With r²SCAN, we obtain for Ca2IrGa12 (P4/mmm) an imaginary part of the interband dielectric function at 3 eV of 18 and an imaginary part of the interband dielectric function at 5 eV of 6.3.
Calculations on MgPtAuZn (F-43m) with r²SCAN yield an imaginary part of the interband dielectric function at 3 eV of 7.6 and an imaginary part of the interband dielectric function at 5 eV of 4.2.